r2SCAN+rVV10 gives Ta2VSe2S4 (Cm, monoclinic) an average Ta Bader charge of 1.88 e, an average V Bader charge of 1.38 e, an average Se Bader charge of -0.73 e and an average S Bader charge of -0.92 e.
r2SCAN+rVV10 gives CsRbSe (Pnma, orthorhombic) a valence-band separation E_v1 − E_v2 of 0.00 eV.
r²SCAN predicts that La3Rh3Ga8 (Immm, orthorhombic) has a bare intraband plasma frequency ħω_p of 2.77 eV, a lowest of the three principal unscreened plasma energies of 2.10 eV, a first (lowest) plasmon energy of 13.37 eV, a solar-weighted absorptance of an optically thick sample of 43 %, a fraction of daylight transmitted by a 10-nm-thick film of 20 % and a hyperbolic bandwidth of 0.00 eV.
r2SCAN+rVV10 gives Y4BiTe3 (Cmmm) a volume-normalised absorption cross-section of a small spherical particle in water over 400–700 nm of 14 μm²/μm³ and a volume-normalised absorption cross-section of a small spherical particle in water over 700–1350 nm of 23 μm²/μm³.
r²SCAN gives Ru2ZnSn (Fm-3m, cubic) a second-order elastic constant C11 of 286 GPa, a second-order elastic constant C12 of 162 GPa and a second-order elastic constant C44 of 112 GPa.
r²SCAN gives RbB6 (Pm-3m, cubic) an average Rb Bader charge of 0.76 e and an average B Bader charge of -0.13 e.
r²SCAN gives BaRu6O12 (P4/n, tetragonal) a G-modulus of 51.7 GPa, a Young's modulus E of 139 GPa, a Poisson's ratio (μ) of 0.35, a density of 6.73 g/cm^3, an inverse volume compressibility of 147 GPa and a Ranganathan–Ostoja-Starzewski anisotropy index of 2.1.
r²SCAN predicts that La2Mg4NiRh (Amm2, orthorhombic) has a worst-axis ρ_0λ of 31.6 ×10⁻¹⁶ Ω m².